high-temperature tetragonal NbO5P was studied in HSE, where its magnetic moment equals 0.00 μB/atom.
Within r2SCAN+rVV10, a CdHg2Te2S(110) slab [Cmc21] is found to have a surface energy of 0.28 J/m2.
Within DD-r2SCANH with spin-orbit coupling, In4Sb2S9 [P-3c1] is found to have a theoretical band gap of 1.51 eV.
An aluminum-for-titanium substitution (Al_Ti) in TaTiRbO5 [Pnma] was studied in r2SCAN, against HSE06's band edges, where its defect's donor level, below the conduction-band bottom equals 3.92 eV and its defect's deepest level, from the nearer band edge equals 2.51 eV.
CsAgHfSe2S [P21/m] was studied in r2SCAN+rVV10, where its density equals 6.15 g/cm³, its energy above competing phases equals 35 meV/atom and its cohesive energy equals 4.49 eV/atom.
Sn3Ni5Li [P63/mcm] was studied in r²SCAN, where its volume equals 14.0 Å³/atom.
La2TaO6H [P21] was studied in HSE, where its theoretical band gap equals 5.87 eV.
Within r²SCAN, TiCoRh2 [P4/mmm] is found to have a shear modulus of 96 GPa and a Young's modulus of 252 GPa.
Within r²SCAN, the (110) surface of AgCuZnSiS4 [I-4] is found to have a surface energy of 0.56 J/m2.
Within r²SCAN, the (010) surface of NaAlO2 [Pna21] is found to have a surface energy of 1.60 J/m2.
Within r²SCAN, Ga2CdGeN4 [I-42m] is found to have a binding energy of a hydrogen-like donor of 19.6 meV, an orbital radius of a hydrogen-like donor of 34.1 Å and a static permittivity that screens a point charge of 10.8.
Ba3K2Sb3 [P63/mcm] was studied in r2SCAN+rVV10, where its volume equals 41.7 Å³/atom.
Within DD-RSH-CAM with spin-orbit coupling, chalcopyrite InGaP2 [I-42d] is found to have a theoretical excess of the least direct gap over the band gap by DD-RSH-CAM of 0.00 eV.
The (01-12) surface of Li12Ni9Al26Si [P-3m1] (no spin) was studied in r2SCAN+rVV10, where its surface energy equals 1.10 J/m2.
Within r²SCAN, half-Heusler BiIrHf is found to have a formation energy of -0.71 eV/atom.
VSn2GaLa12O24 [R-3] was studied in HSE, where its theoretical band gap equals 1.78 eV.